DFT results

SnHfO4 in Pmn21, orthorhombic was studied in MACE-MPA-0 (machine-learned potential), where its volume equals 12.7 Å³ per atom.
TcO2 in P42/mnm was studied in PBEsol, where its lattice constant a equals 4.785 Å, its lattice constant c equals 2.717 Å, its density equals 6.935 g/cm³ and its mean distance to the nearest neighbour equals 1.921 Å. In experiments on TcO2 (P21/c), the density is 6.9 g/cm³.
Within PBEsol, CuZn2O3 in I-4m2, tetragonal is found to have a density of states within about 0.2 eV of the Fermi level of 0.493 states/eV per atom, a spin polarisation near the Fermi level of -50.75 % and a largest spin moment on one atom of 0.524 μB.
Within PBEsol, ordered Mg0.6Zn0.4S in Immm, orthorhombic (-2% uniaxial strain along [010]) is found to have a lattice constant a of 3.638 Å, a lattice constant b of 5.020 Å, a lattice constant c of 18.16 Å, a density of 3.644 g/cm³, a mean distance to the nearest neighbour of 2.510 Å and a shortest distance from Mg to its first shell of neighbours of 2.510 Å.
Within PBE, TeSe2 in P43212, tetragonal (+1% biaxial strain in the (110) plane) is found to have a lattice constant a of 6.509 Å, a lattice constant c of 9.266 Å, a density of 4.831 g/cm³, a mean distance to the nearest neighbour of 2.616 Å, a shortest distance from Te to its first shell of neighbours of 2.615 Å and a longest distance from Te to its first shell of neighbours of 2.817 Å.
fcc Pt was studied in r2SCAN, where its elastic constant C44 equals 63.10 GPa. As measured, it has a C44 of 76.5 GPa (fcc).
Within PBE, MnFeCo3Ni3 in P4mm, tetragonal is found to have a density of 8.548 g/cm³, a mean distance to the nearest neighbour of 2.499 Å, a lattice constant a of 3.556 Å, a lattice constant c of 7.121 Å and a mean distance from the Co site to its 12 nearest neighbours of 2.511 Å.
Within MACE-MPA-0 (machine-learned potential), AuNi3In2 in P-6m2, hexagonal (remark: without LO-TO splitting) is found to have a highest zone-center phonon frequency of 226 cm⁻¹.
Ba2ScTaO6 in P4/mmm, tetragonal was studied in PBE, where its bulk modulus equals 144 GPa.
Within LDA, FeCdSb2S2 in Pm, monoclinic is found to have a density of states within about 0.2 eV of the Fermi level of 0.629 states/eV per atom.
Within PBE0@PBE, a sheet of Mo4Se7S (remark: doubtful) is found to have an electron affinity of 3.06 eV.
Within PBEsol, TiNb2N3 in C2/m, monoclinic (+1.5% biaxial strain in the (001) plane, other dimensions held) is found to have a theoretical band gap of 0.00 eV.